Compound & System & Method & Remark & Segregation energy from the same sort of site in bulk TiSi2 (negative if bound) (most stable site) [eV] \\
\hline
W occupying Ti sites at the (011) twin plane in C54 TiSi$_{2}$ & 0.88 solute atoms per nm², with a the shortest axis and c the longest & DFT-PBEsol & not checked against measurements; the solute's site lies off the boundary plane & 0.09 \\